DFT results

According to r²SCAN, AgCu2PS4 in Pmn2_1 (+1.6% biaxial (001) strain at constant perpendicular cell length) has a lowest zone-centre optic mode frequency (negative when imaginary) of 36.97 cm-1, a direction-averaged optical dielectric constant of 7.746 and a mean long-wavelength refractive index of 2.783. At the r²SCAN level, Zr3Co4Ge4 in Immm (remark: without LO-TO splitting) shows a highest optical phonon frequency at Γ of 298 cm-1. According to r²SCAN, Al3Sn in Pm-3m has a crystal density of 4.396 g cm⁻³, a nearest-neighbor distance averaged over all atoms of 2.987 Å, a unit-cell parameter a of 4.225 Å and an average distance from the Sn site to its 12 nearest neighbors of 2.987 Å. At the HSE06 level, MgGa2SnN4 in I-42m shows a formation enthalpy of -0.4 eV per atom.